First-principles data

silicon [Fd-3m, No. 227], chromium interstitial at the 90° Shockley partial, Burgers vector 1/6⟨112⟩, line along ⟨110⟩, glide plane (111), core structure: glide set, with the double-period reconstruction, one defect per 15.4 Å of line
functional: r²SCAN
remark: this method missed its lab check
defect–dislocation binding energy for q = +1, positive for attraction: 0.40 eV

molybdenum [Im-3m, No. 229], Cl on an interstitial site at the 90° (edge) 1/2⟨111⟩ dislocation, dislocation with b = 1/2⟨111⟩ lying along ⟨112⟩ in the (110) slip plane, defect–image distance 7.7 Å along the line
functional: r2SCAN on PBEsol geometries
remark: this method missed its lab check in other metals
defect–dislocation binding energy, positive for attraction: 4.93 eV

gallium arsenide [F-43m, No. 216], Mg_Ga substitutional defect at a 30° Shockley partial with As core, Burgers vector 1/6⟨112⟩, line along ⟨110⟩, glide plane (111), core structure: glide set, with its core atoms paired along the line, one defect per 16.0 Å of line
functional: r²SCAN
remark: this method missed its lab check in Si; includes the potential of a charged line, which depends on the cell
defect–dislocation interaction energy, attraction counted as positive, Fermi energy 0.1 eV above the valence band edge: 0.56 eV
defect–dislocation interaction energy, attraction counted as positive, Fermi energy 0.65 eV above the valence band edge: 0.56 eV

silicon carbide [P63mc, No. 186], B on C's site at the Si core of the Frank partial of vacancy type, 4H polytype, b = 1/4[0001], line direction ⟨11-20⟩, fault plane (0001), lowest-energy core found, one defect every 12.3 Å along the line
functional: r²SCAN
remark: this method missed its lab check in Si
defect–dislocation binding energy for q = -1, positive for attraction: 1.16 eV
defect–dislocation binding energy for q = 0, positive for attraction: 1.47 eV